Simulation summary

tetragonal Sc8FeRu3Pd4 (I4/mmm, #139)
functional: WC
remark: doubtful: it includes the strain energy of another functional's geometry
ΔE_mix vs. P4/mmm Sc2RuPd and P4/mmm Sc2FePd: 2.286 meV atom⁻¹